First-principles data

| formula | space group | case | method | remark | result |
|---|---|---|---|---|---|
| amorphous In-Ga-Zn-O (In:Ga:Zn = 1:1:2) | - | O atom (bonded to 1 In, 2 Ga and 1 Zn at 1.87 to 2.22 Å), pristine structure from quench run 3 | LAK on r2SCAN geometries | such values missed their lab check; a learned potential made the glass; the sign means little, as η is near 1 | C_Q(¹⁷O) -2.11 MHz |
| As in place of one Ru atom in the top plane of the Al/Ru-terminated RuAl(110) surface | - | - | rev-vdW-DF2 | - | z(As) − z(top atoms of clean surface) 0.03 Å; displacement Δr of As from its nominal lattice site 0.05 Å; nearest As–Al separation 2.71 Å; nearest As–Ru separation 2.91 Å; Bader effective charge of As -0.95 e; maximum host-atom displacement 0.18 Å |
| hydroxylated α-Al2O3(0001) surface with 15.3 bridging OH groups per nm² | - | N atom (bonded to H, and to O of the surface; accepting 2 H bonds from O) of intact adsorbed NH, coverage = 0.73/nm2 | PBEsol ΔSCF on r2SCAN+rVV10 geometries | at best metastable, as a reacted form is lower; less sure, as electrons probably drifted into a level that the hole pulls down | binding energy Eb of the nitrogen 1s level with respect to the vacuum level of the surface without adsorbates (calibrated to one measured line) 402.25 eV |
| (Li, Nb)-codoped w-GaN with Li on 4.17% and Nb on 4.17% of cation sites | - | 0 GPa, Ga44Li2Nb2N48 quasirandom supercell, single configuration, one polar domain | HSE06 | not checked against measurements | stiffness tensor element c11 337 GPa; stiffness tensor element c12 128 GPa; stiffness tensor element c13 96 GPa; stiffness tensor element c33 356 GPa; stiffness tensor element c44 92 GPa |
| aqueous reaction between HF and SiF3-CH2SiH3 (a cluster analogue of SiC or SiCO) that breaks the Si–C linkage | - | 3 additional explicit water molecules, 1 M etchant, associative mechanism | ωB97M-V/SMD//B3LYP-D4 | this method missed its lab check | contribution of the gas-phase electronic energy to Δ‡G at T = 25 °C 116.4 kJ/mol; solvation part of ΔG_act (continuum model, T = 25 °C) -23.1 kJ/mol; zero-point component ΔE_ZPE of the Gibbs activation energy at 25 °C -2.1 kJ/mol; ΔH‡_thermal (25 °C, excl. ZPE) 0.3 kJ/mol; entropic barrier −TΔS‡ at 25 °C 49.9 kJ/mol |
| single tungsten atom substituted into the copper lattice 2.5 Å beneath the (110) face | - | - | r2SCAN+rVV10 on rescaled rev-vdW-DF2 geometries | the same calculation in rev-vdW-DF2 missed its lab check on pure metals | substitutional formation energy E_form (W supplied by solid tungsten, Cu removed to solid copper) 2.22 eV; seg. energy (ref. like site at depth 3.7 Å, negative favors this site) -0.04 eV |
| gaseous MoH2(CH3O)Cp | - | - | ωB97X-D3(BJ) | - | dipole moment 1.55 D |
| a free-standing (011) film of 8 cation layers cut from polar orthorhombic (Pca21) Hf0.5Zr0.5O2 | - | polar axis c, Hf and Zr in alternate planes, with 1 × (F⁻ added on the positive face and H⁺ added on the negative face) per 37 Å² cell | r2SCAN+rVV10 | not checked against measurements | CN_eff (cation layer 7 from the polarization's positive face) 6.8; CN_eff (cation layer 8 from the polarization's positive face) 5.3 |
| an O vacancy near the interface of amorphous Al2O3 on amorphous SiO2 | - | 3.7 Å into the amorphous Al2O3 from interface 1, at a site bonded to 3 Al | HISS | one site in one model; shallow levels aren't counted; includes a wider rearrangement of the stack; a lower structure may be missing | stable charge state at the VBM of amorphous Al2O3 2 e; stable charge state at the CBM of amorphous Al2O3 0.00 e |
| silanol-terminated SiO2 (α-cristobalite, (101) face) with 4.9 single ≡Si–OH sites per nm² | - | C atom (in C3H9AlNO; bonded to H, O and 2 C) of the adsorbed product of the step O-AlMe(OiPr)* + NH3 → O-Al(NH2)(OiPr)* + CH4 (earlier: AlMe2(OiPr) monomer binds at O-H and loses Me as CH4), coverage = 0.61/nm2 | r2SCAN+rVV10 | the product may have lower forms | C-H bond distance 1.10 Å; C-O bond distance 1.42 Å; C-C bond distance 1.52 Å; vertical distance above the highest heavy atom of the adsorbate-free surface 2.3 Å |
| gas-phase dissociative ionization e⁻ + GaMe2(NHtBu) → GaMe2 + NHtBu⁺ (rearranged) + 2 e⁻ | - | - | B2GP-PLYP-D3(BJ)//ωB97X-D3(BJ) | not checked against measurements | thermochemical threshold Eth(0 K) 8.68 eV |
| ScCuSi | Pnma | r2SCAN structure, axes b < a < c | LAK + Boltzmann transport with a constant relaxation time | the same calculation in r2SCAN missed its lab check on Hall coefficients for a constant mean free path | normal Hall coefficient at 295 K (low field along a, negative for n-type conduction) 9.70 ×10⁻¹⁰ m³/C; ordinary Hall effect (OHE) coefficient in a weak b-axis magnetic field at 295 K (negative for electrons) -1.74 ×10⁻¹⁰ m³/C; ordinary Hall coefficient R0 in the low-field limit (T = 295 K, H ∥ c, negative for electrons) 18.1 ×10⁻¹⁰ m³/C; 295 K ordinary Hall coeff. (low field, avg. over directions, − for electrons, + for holes) 8.69 ×10⁻¹⁰ m³/C |